compound  space group  method  remark  result
Sr16Ge15VO48  Fm-3m  r²SCANh  the magnetic order is undecided  largest atomic moment 0.80 μB; magnetisation 0.01 T
FeGa4Tc3  No. 123  DFT-r2SCAN  the magnetic order is undecided  largest atomic moment 2.57 μB; magnetisation 0.61 T; size of the spin polarisation at Fermi level 48 %; lead of parallel spins over the best other order 0.0 meV per magnetic atom